At the LDA on r2SCAN+rVV10 geometries level, the short-circuited Pt/PbTiO3/Pt heterostructure (tetragonal P4mm film, all layers (001)-oriented) (17 cation planes thick, ending in PbO, fcc Pt strained to fit the film, abrupt single-domain model, with Sr in place of all the outermost cations at its top interface, polarized away from the top interface) (remark: not checked against measurements) shows an out-of-plane electric field Ez inside the film (negative if antiparallel to P) of -1.9 MV/cm.

According to PBEsol on r2SCAN+rVV10 geometries, a P4mm BaTiO3(001) ferroelectric capacitor with LaO-terminated LaNiO3(001) top and bottom electrodes in short circuit (TiO2-terminated film of 17 cation planes, cubic perovskite LaNiO3 electrodes coherently strained to the film, sharp interfaces, monodomain) (remark: not checked against measurements; carriers spilled into the film in r2SCAN+rVV10, so barriers and fields reflect a pinned band edge, not the interface) has an out-of-plane electric field Ez inside the film (negative if antiparallel to P) of -2.6 MV/cm.

According to TASK on r2SCAN+rVV10 geometries, a short-circuited Pt(111)/wurtzite Al0.67Sc0.33N(0001)/Pt(111) capacitor (8 cation planes thick, ordered alloy with zigzag chains of the rarer cation, fcc Pt strained to fit the film, abrupt single-domain model, with 1/3 N removed and 1/3 O added for each outermost cation at its top interface, polarized toward the top interface) (remark: not checked against measurements) has an out-of-plane electric field Ez inside the film (negative if antiparallel to P) of -2.3 MV/cm.

At the PBEsol on r2SCAN+rVV10 geometries level, a hexagonal wurtzite GaN(0001) slab between the Nb-terminated (111) surfaces of two NbN electrodes shorted together (8 cation layers thick, rock-salt NbN strained to match the film, single domain) (remark: not checked against measurements; an interface reacted; a band edge is near the Fermi level in r2SCAN+rVV10, so carriers may spill into the film) shows an out-of-plane electric field Ez inside the film (negative if antiparallel to P) of -3.0 MV/cm.

At the LDA on r2SCAN+rVV10 geometries level, a short-circuited W(110)/wurtzite AlN(0001)/W(110) capacitor (12 cation monolayers, single-domain state, abrupt contacts to body-centred cubic W strained onto the film) (remark: not checked against measurements) shows an out-of-plane electric field Ez inside the film (negative if antiparallel to P) of 2.9 MV/cm.

At the PBEsol on r2SCAN+rVV10 geometries level, a shorted FeCAP made of (001)-oriented Pca21 ZrO2 and (111)-oriented, carbon-terminated TaC electrodes (thickness: 8 cation planes, electrodes: TaC (B1) strained to the film, model: abrupt single-domain, P reference: cubic fluorite) (remark: not checked against measurements; an electrode reconstructed) shows an out-of-plane electric field Ez inside the film (negative if antiparallel to P) of 0.1 MV/cm.

According to RPBE on r2SCAN+rVV10 geometries, a TiC(001)/P4mm-BaTiO3(001)/TiC(001) capacitor under short-circuit boundary conditions (16 cation planes thick, ending in TiO2 below and BaO above, rock-salt TiC strained to fit the film, abrupt single-domain model, polarized away from the top interface) (remark: not checked against measurements; the electrode is strained by up to 8.2%; sensitive to the k-mesh; carriers spilled into the film in r2SCAN+rVV10, so barriers and fields reflect a pinned band edge, not the interface) has an out-of-plane electric field Ez inside the film (negative if antiparallel to P) of 0.0 MV/cm.

At the RPBE on r2SCAN+rVV10 geometries level, a shorted capacitor of tetragonal (P4mm) PbTiO3 (001) between Ag(001) electrodes (17 cation planes thick, ending in TiO2, fcc Ag strained to fit the film, abrupt single-domain model) (remark: not checked against measurements; the electrode is strained by up to 5.0%; carriers spilled into the film in r2SCAN+rVV10, so barriers and fields reflect a pinned band edge, not the interface) shows an out-of-plane electric field Ez inside the film (negative if antiparallel to P) of -3.4 MV/cm.

According to PBEsol in Quantum ESPRESSO on r2SCAN+rVV10 geometries, a shorted capacitor of wurtzite Al0.67Sc0.33N (0001) between N-ended NbN(111) electrodes (8 cation planes thick, ordered alloy with zigzag chains of the rarer cation, rock-salt NbN strained to fit the film, abrupt single-domain model) (remark: not checked against measurements; the electrode is strained by up to 5.0%; an electrode reconstructed) has an out-of-plane electric field Ez inside the film (negative if antiparallel to P) of -0.6 MV/cm.

According to LDA on r2SCAN+rVV10 geometries, a shorted TaN/HfO2/TaN ferroelectric capacitor (Pca21 film, all layers (001)-oriented) (thickness: 8 cation planes, electrodes: TaN (B1) strained to the film, model: abrupt single-domain, P reference: cubic fluorite) (remark: not checked against measurements; the electrode is strained by up to 6.4%; an electrode reconstructed) has an out-of-plane electric field Ez inside the film (negative if antiparallel to P) of -3.8 MV/cm.

At the TASK on r2SCAN+rVV10 geometries level, a short-circuited W(110)/wurtzite Al0.67Sc0.33N(0001)/W(110) capacitor (6-cation-layer monodomain film, minority cations ordered in zigzag chains, sharp interfaces, bcc W electrodes strained to the film lattice) (remark: not checked against measurements; the film is so thin that its interfaces distort its middle) shows an out-of-plane electric field Ez inside the film (negative if antiparallel to P) of 5.3 MV/cm.

At the TASK on r2SCAN+rVV10 geometries level, the short-circuited Ag/BaTiO3/Ag heterostructure (tetragonal P4mm film, all layers (001)-oriented) (17 cation planes thick, ending in TiO2, fcc Ag strained to fit the film, abrupt single-domain model) (remark: not checked against measurements; sensitive to the k-mesh; sensitive to spin; carriers spilled into the film in r2SCAN+rVV10, so barriers and fields reflect a pinned band edge, not the interface) shows an out-of-plane electric field Ez inside the film (negative if antiparallel to P) of -0.2 MV/cm.